Simulation summary

Calculations on Sc3InGa2N6 (space group R3) with GGA-PBE yield a ΔE_f of -0.91 eV/atom.

Calculations on an atomically thin sheet of rhombohedral BiSbTe3 (space group R3m) (1-layer slab) with PBE+D3 (remark: doubtful: it includes the strain energy of another functional's geometry) yield a ΔE_f of -0.09 eV/atom.

With GGA-PBEsol, we obtain for rhombohedral AgBiLiNbO6 (space group R3) a ΔE_f of -1.59 eV/atom.

Calculations on an atomically thin sheet of α-OSn (1-layer slab) with GGA-PBEsol (remark: doubtful: it includes the strain energy of another functional's geometry) yield a ΔE_f of -1.25 eV/atom.